Simulation summary

formula	symmetry	case	method	remark	result
Ti4CoNiCu2	P21/m	2 + 2 superlattice	DFT-PBE	-	magnetic moment per atom 0.14 μ_B/atom
HfMoCN	P3̄m1	(4,4) superlattice	optB88-vdW	doubtful: it includes the strain energy of another functional's geometry	formation energy -0.71 eV per atom
VGeSe4	P-3m1	1 + 1 superlattice	PBE+D3(BJ)	-	magnetic moment per atom 0.16 μ_B/atom
MoRu₂Co	P6̄m2	-	MACE-MPA-0 (machine-learned potential)	-	Hill shear modulus 106.2 GPa; E_Hill 283.6 GPa; elastic stiffness c11 427.4 GPa; elastic stiffness c12 216.0 GPa; elastic stiffness c13 199.5 GPa; elastic stiffness c33 495.2 GPa
SnBiSbTe₄	-	2D sheet, 2L, parallel, top-layer Te over bottom-layer Sb	PW91	-	E_vac − E_CBM 4.35 eV
MoAlN₂	P3m1	-	DFT (LDA)	-	formation energy -0.95 eV per atom
ScInB₂N₄	P3m1	(1,1) superlattice	DFT-PBEsol	-	mean atomic volume 10.2 Å3/atom
BiAsSe₂Te	-	2D sheet, 2L, parallel, top-layer Te over bottom-layer Bi	DFT (LDA)	doubtful	E_vac − E_CBM 5.37 eV
Ba₂AgAuBi₂	P3̄m1	(2,2) superlattice	DFT-PBE	-	calculated bandgap energy 0.00 eV
CdAlGaS₄	P2	(2,2) superlattice	DFT-PBEsol	-	calculated bandgap energy 2.23 eV
GeSb₂Se₄	-	2D sheet	DFT-HSE06	doubtful	E_vac − E_CBM 5.52 eV
face-centered cubic palladium	-	-	DFT-PBE	doubtful	density of states N(E) averaged over approximately E_F ± 0.4 eV 1.679 states/eV per atom
Nb₂W₄IrPt	Pm	-	PW91	doubtful: it includes the strain energy of another functional's geometry	formation energy -0.13 eV per atom
Ti4Si2PbGe	Pmmm	1 + 1 superlattice	PET-MAD-S 1.6 (machine-learned potential)	doubtful: the cell's symmetry or starting geometry may have kept it from a lower structure	mean atomic volume 16.6 Å3/atom
InGaPAs	Pmm2	(3,3) superlattice	r²SCAN+rVV10	-	direction-averaged hole mass m_h (harmonic mean) 0.149 m_0
SnSi₃	Pmn2₁	-	rSCAN	-	calculated bandgap energy 0.40 eV
BaSrF₄	P4/mmm	(1,1) superlattice	PET-MAD-S 1.6+D3(BJ) (machine-learned potential)	-	mean atomic volume 17.8 Å3/atom
platinum(IV) sulfide (PtS₂)	-	2D sheet, 2L, θ = 180°, S atop S	r²SCAN+D3(BJ)+SOC	-	bilayer E_bind per unit area 0.219 J m⁻²
niobium disulphide (NbS₂)	-	2D sheet, parallel-stacked bilayer, S on top of S	DFT (LDA)	-	work function Φ 6.23 eV
Ba₂SnGeO₆	P4/mmm	(1,1) superlattice	rigid-ion Morse (force field)	-	Hill shear modulus 96.54 GPa; E_Hill 242.8 GPa
cubic barium tin oxide	Pm3̄m	-	DFT-PBEsol	-	formation energy -2.30 eV per atom
Cd2MgZnSeTe3	Pm	1 + 1 superlattice	DFT-PBEsol	-	direction-averaged hole mass m_h (harmonic mean) 0.201 m_0
lead dibromide (PbBr₂)	-	2D sheet	rev-vdW-DF2	-	ionization energy 7.19 eV
InGa₃As₂SbP	Pm	(2,2) superlattice	DFT-PBEsol	-	formation energy -0.19 eV per atom